Simulation summary

formula, symmetry, system, method, remark, result
C₇H₅NO₅, "P1̄, triclinic", "under biaxial strain of +1.6% in the (100) plane, other dimensions fixed", rVV10, doubtful, mean electron mass 3.68 electron masses
Al₂B₃In₂N₇, "Imm2, orthorhombic", -, HSE06 hybrid DFT, -, calculated band gap 2.9 eV
C₂H₈ZnN₂O₄Te₂, "P2₁/c, monoclinic", under 8 GPa, r2SCAN+rVV10, doubtful, hole mass (harmonic mean over directions) 0.823 m_e
cubic Heusler GaMn₃, -, -, PBEsol+DMFT, -, largest lasting moment of a d shell in the paramagnet 2.232 μB; largest instantaneous moment of a d shell 2.769 μB
cubic Laves phase Co₂Zr, -, (001)-plane biaxial strain: +1.5%, DFT (PBEsol), -, "density of states within about 0.2 eV of the Fermi level 1.269 states/eV per atom; energy relative to the unstrained cell 5.801 meV/atom; mean in-plane stress, positive in tension 4.501 GPa"
CdPb₂S₂Se₂Sn, "Pm, monoclinic", (100)-plane biaxial strain: -1.6%, SOGGA11, -, "energy relative to the unstrained cell 3.341 meV/atom; mean in-plane stress, positive in tension -1.186 GPa"
NiPtSi₂, "Pmn2₁, orthorhombic", -, DFT (PBEsol), -, density of states within about 0.2 eV of the Fermi level 0.252 states/eV per atom
Al₂LaLi₃, "P6/mmm, hexagonal", -, vdW-DF-cx, without LO-TO splitting, top optical phonon 467 cm⁻¹
Ge₃NiPdRu₂Si, "Pm, monoclinic", -, r2SCAN meta-GGA, doubtful: a label or description may not fit the structure that was computed, energy relative to the Cm order -1.005 meV/atom
Co2Zn2AlSn, Amm2, -, r2SCAN meta-GGA, -, energy of formation -0.1 eV per atom
ordered In₀.₅Al₀.₅S, "R3̄m, rhombohedral", -, optB88-vdW, -, calculated band gap 0.0 eV
Ta2Ni3PdAu2, Ibam, Ibam order with 25% unlike pairs, r2SCAN+rVV10, doubtful: it includes the strain energy of another functional's geometry, energy of formation -0.2 eV per atom
ordered In₀.₅Ga₀.₅As, "Cmmm, orthorhombic", -, DFT (PBEsol), -, reflectance at 589 nm 72.45 %; refractive index at 589 nm 3.132; extinction coefficient at 589 nm 5.330; refractive index at 193 nm 0.504; extinction coefficient at 193 nm 2.371
ordered Cd₀.₄Zn₀.₆S₀.₂Te₀.₈, "R3m, rhombohedral", -, MACE-MPA-0 (machine-learned potential), -, shear modulus (Hill average) 14.53 GPa; Young's modulus (Hill average) 38.97 GPa; elastic constant C11 60.62 GPa; elastic constant C12 33.87 GPa; elastic constant C13 24.60 GPa; elastic constant C33 82.07 GPa
TaMo, Fd-3m, on the lattice of WMo, DFT (PBEsol), -, bulk modulus 299 GPa
AuCs₃PRb₂Sb, "R3m, rhombohedral", -, DD-RSH-CAM, -, calculated smallest direct gap 2.047 eV